Crystal & Symmetry & Case & Functional & Mean atomic volume [Å3/atom] \\
\hline
CaHgPoTe & R3m & no spin & r2SCAN+rVV10 & 31.6 \\
trigonal Mg5SnC6N12 & P-3m1, no. 164 & - & DFT (r2SCAN) & 11.6 \\
tetragonal Nb5Mn2O4 & I4/mmm, no. 139 & - & DFT (r2SCAN) & 12.3 \\
tetragonal WTiN2 & P4/mmm, no. 123 & - & DFT (r2SCAN) & 9.8 \\
monoclinic CuCo3TaAs4 & P2_1/m, no. 11 & - & r2SCAN+rVV10 & 14.0 \\
orthorhombic Al2PdBaO5 & C222_1, no. 20 & - & DFT (r2SCAN) & 14.6 \\
orthorhombic NiV3Sb5 & Pmma, no. 51 & - & r2SCAN+rVV10 & 21.1 \\
orthorhombic CoAlB3O8H & Cmce, no. 64 & - & DFT (r2SCAN) & 7.0 \\